formula	space group	theory	mean free-carrier plasma frequency ω_pl [eV]
Rh2Si	Fm-3m	r2SCAN, from the Fermi surface	7.89